- a free-standing (111) film of 5 cation layers cut from non-polar orthorhombic (Pbcn) Hf0.5Zr0.5O2, indexed on a 4.9 × 5.7 × 5.2 Å cell, Hf and Zr in alternate planes, at -1.5% biaxial strain, bare: r2SCAN+rVV10 (remark: not checked against measurements; it may have no barrier to the lower form; only metastable; the k-mesh can miss a band edge) electron affinity χ of the positively poled surface, referenced to the bulk conduction band minimum 2.44 eV, electron affinity χ of the negatively poled surface, referenced to the bulk conduction band minimum 2.33 eV